Crystal & Space group & Case & Method & Remark & Result \\
\hline
WC-type NbN & P-6m2, no. 187 & Zn dopant on a Nb site, 5.56% Zn doping & DFT (r2SCAN) & - & lattice constant a 2.957 Å; lattice constant c 2.860 Å; mean distance from the doped site to its 6 nearest neighbours 2.306 Å; change in volume per atom -0.280 % \\
K3ScF6 & C2/m & - & hybrid DFT (HSE06) & - & volume 17.8 Å³/atom \\
Ca$_{2}$Zn$_{4}$GeSi$_{3}$ & P-4m2, no. 115 & neutral Ca vacancy, 30-atom host supercell & DFT (r2SCAN) & - & density of states within about 0.4 eV of the Fermi level 0.218 states/eV per atom \\
Ca$_{2}$Ir$_{2}$GaSi & P4mm, no. 99 & Y dopant on a Ca site (8-fold site), sublattice concentration 1/8 & rev-vdW-DF2 & doubtful: it includes the strain energy of another functional's geometry & substitution energy -0.43 eV \\
Mo$_{3}$VS$_{3}$Te$_{5}$ & P1, no. 1 & neutral Te vacancy (site 4 of 5), 24-atom host supercell, chemical potentials taken from the elemental phases & DFT-LDA & doubtful: it includes the strain energy of another functional's geometry & defect formation energy 2.07 eV \\
Ca$_{6}$PdBi$_{2}$ & P-62m, no. 189 & - & hybrid DFT (HSE06) & - & density of states within about 0.2 eV of the Fermi level 0.508 states/eV per atom \\
In$_{2}$AlAsSb$_{2}$ & Pm, no. 6 & neutral In vacancy (site 1 of 4), 24-atom host supercell & hybrid DFT (HSE06) & - & theoretical widest gap near the Fermi level 0.290 eV; theoretical gap between filled and empty levels 0.000 eV \\
Pd$_{3}$Se$_{2}$ & Cmcm, no. 63 & Cl dopant on a Se site (8-fold site), sublattice concentration 1/12 & optB86b-vdW & - & density of states within about 0.4 eV of the Fermi level 0.602 states/eV per atom \\
NbMoS$_{3}$Se & P1, no. 1 & Sb dopant on a Se site, sublattice concentration 1/6 & GFN1-xTB (tight binding) & doubtful: this method may have relaxed the cell to another structure than the given one & density of states within about 0.4 eV of the Fermi level 0.533 states/eV per atom \\
YPt2GaSi & P4/nmm & - & DFT (r2SCAN) & - & lattice constant a 4.169 Å; lattice constant c 10.19 Å; density 10.81 g/cm³; mean distance to the nearest neighbour 2.558 Å; shortest distance between two atoms 2.320 Å \\
Zr$_{5}$AlSn$_{2}$ & C2/c, no. 15 & neutral Sn-on-Zr antisite defect (15-fold site), 32-atom host supercell & DFT (r2SCAN) & - & mean outward shift of the defect site's first shell of neighbours 0.031 Å; largest shift of a host atom 0.217 Å \\
LaCuS$_{2}$ & P2$_{1}$/c, no. 14 & Te dopant on a S site (3-fold site), sublattice concentration 1/16 & DFT (r2SCAN) & - & substitution energy 1.15 eV \\